Computed values

We ran RPBE on an ordered alloy with yttrium at a site fraction x = 1/8 on the gallium sublattice of AsGa [F-43m, #216] (cell formula Ga7YAs8, SG F-43m, charge 0, tensile axis [111], other σij = 0) (remark: not checked against measurements; earlier instabilities weren't tested) and found that its tensile σ_ideal (first true-stress peak) is 6.20 GPa, its critical engineering strain εc at peak tensile stress is 11.2 % and its ideal tensile strength change (σ_alloy − σ_host)/σ_host is -35.2 %.
We ran r²SCAN on Si [Fd-3m] (under a constant hydrostatic pressure of 8 GPa, in tension along [111], other stresses relaxed, stress and strain counted from the hydrostatic state) (remark: not checked against measurements) and found that its tensile σ_ideal (first true-stress peak) is 29.8 GPa and its critical engineering strain εc at peak tensile stress is 22.5 %.
When an ordered alloy with scandium at a site fraction x = 1/4 on the gallium sublattice of GaN [P6_3mc, #186] (wurtzite phase, neutral Ga3ScN4 cell with P3m1 symmetry, Sc ordered in complete (0001) layers, under uniaxial tensile stress along [0001]) is calculated with HSE06 on r2SCAN geometries (remark: not checked against measurements; earlier instabilities weren't tested), the tensile σ_ideal (estimated at r2SCAN ε_peak) is 30.9 GPa.
We ran HSE06 on r2SCAN geometries on HfO2 [P2_1/c, #14] (monoclinic baddeleyite phase, a < b < c, β = 100°, [010] tension, all other stress components relaxed) (remark: the same calculation in r2SCAN missed its lab check) and found that its tensile σ_ideal (estimated at r2SCAN ε_peak) is 26.6 GPa.